Calculated properties

Crystal, Symmetry, Case, Method, Energy relative to the unstrained cell [meV/atom], "Mean in-plane stress, positive in tension [GPa]"
CuAgB₂S₄, "I-4, #82", "(100) plane strained biaxially by +2.4%, remaining dimensions unchanged", r2SCAN+D4, 12.59, 5.329
NaIrTe2, P63/mmc, -1.5% biaxial strain in the (0001) plane, LDA, 4.417, -1.912